First-principles data

Within rVV10, C5H5Cl3Ti (space group P21/m) (under 1.5 GPa) (remark: doubtful) is found to have a me* of 3.70 m_e.
Cs2Rb2HgSb2 (space group R-3m) was studied in PBEsol+D3, where its me* equals 0.27 m_e.
C8H12 (space group C2/c) was studied in rVV10 (remark: doubtful), where its me* equals 1.60 m_e.
Within r²SCAN+D3(BJ), C4H5N2O3P (space group P21/c) (under 3 GPa) is found to have a me* of 2.13 m_e.
Nb2MoO8 (space group Cmm2) (under 2.5 GPa) was studied in r2SCAN (remark: doubtful), where its me* equals 1.48 m_e.
Within HSE06, dolomite CaMgC2O6 (-0.8% strain applied along the [11-20] axis) is found to have a me* of 1.54 m_e.
Within PBEsol, GaAl4B3P8 (space group Cm) is found to have a me* of 0.36 m_e.
LiCd2InSe4 (space group I-42m) (+1.5% isotropic strain within the (001) plane) was studied in HSE06, where its me* equals 0.17 m_e.
Within r2SCAN, SnGeSe2 (space group Pmn21) (-0.5% uniaxial strain along [100]) is found to have a me* of 0.33 m_e.
Ag3TeS3F (space group R3m) was studied in PBEsol+D3, where its me* equals 0.59 m_e.
Within r2SCAN, Be2SnPbP4 (space group I-4) is found to have a me* of 0.31 m_e.
Within MS2, high-temperature hexagonal BaAl2O4 (+1.2% strain applied along the [0001] axis) is found to have a me* of 0.45 m_e.
Within HSE06, TlAgPtF6 (space group P312) is found to have a me* of 1.42 m_e.
Within PBEsol, Sr4SbNBr2 (space group P21/m) is found to have a me* of 0.26 m_e.
Within HSE06+D3, C10H14O4Pt (space group P-1) (-2.4% (001) biaxial strain, out-of-plane dimension fixed) is found to have a me* of 2.36 m_e.
In the lab, unstrained CdF2 (Fm-3m) shows an electron mass of 0.4 m_e. Within PBEsol, PbCl2-type CdF2 (+3% isotropic strain within the (010) plane) is found to have a me* of 0.32 m_e.
Within HISS, C13H10N4O5 (space group C2) (-1.5% isotropic strain within the (010) plane) is found to have a me* of 3.22 m_e.
Within AM05, PbZn2O3 (space group Immm) (under 2.5 GPa) is found to have a me* of 0.90 m_e.
Within r2SCAN, KBiZr2O6 (space group R3) is found to have a me* of 0.61 m_e.
Within HSE06, InGaMgSe4 (space group R3m) is found to have a me* of 0.14 m_e.
Within PBEsol, CaBi2TiO6 (space group P-6m2) (remark: doubtful: the gap is so narrow that the bands may be inverted) is found to have a me* of 0.86 m_e.
PbHg2ZnSe4 (space group R3m) was studied in mBEEF, where its me* equals 0.10 m_e.
InGaSTe (space group R3m) was studied in r²SCAN+D3(BJ), where its me* equals 0.15 m_e.
Ba2Mg2Sb3 (space group C2/m) (+0.5% strain applied along the [001] axis) was studied in PBEsol (remark: doubtful: the gap is so narrow that the bands may be inverted), where its me* equals 0.38 m_e.
Within rVV10, C2H6Hg (space group P21/c) (under 1.5 GPa) is found to have a me* of 0.77 m_e.
Within HSE06+D3(BJ), C12H8AgN5O3 (space group C2) (at 2 GPa) is found to have a me* of 2.05 m_e.
Within WC, PbZrO3 (space group R-3c) (sheared by +3% between the [1-100] and [0001] axes) is found to have a me* of 0.34 m_e.
MgHg5S6 (space group C222) was studied in PBEsol+D3 (remark: doubtful: the gap is so narrow that the bands may be inverted), where its me* equals 0.04 m_e.
Within PBEsol, GaSbO4 (space group Pnc2) (remark: doubtful) is found to have a me* of 0.21 m_e.
Within MS-B86bl, ZrSnSi2O8 (space group I-4) (+1.5% biaxial strain in the (001) plane) is found to have a me* of 0.46 m_e.
Na3VTe4 (space group P-43m) was studied in r²SCAN+SOC, where its me* equals 2.72 m_e.
Within rev-vdW-DF2, RuO4 (space group C2/c) is found to have a me* of 2.44 m_e.